Computed values

Compound & Symmetry & Case & Theory & Result \\
\hline
C8Lu6Ta3 & No. 162 & (2-1-12)-oriented surface & r2SCAN meta-GGA & E_vac − E_F 3.60 eV \\
Fe2ScV & No. 225 & compare: elements & DFT (PBEsol) & electronic band gap from the PBE functional revised for solids (PBEsol) 0.00 eV \\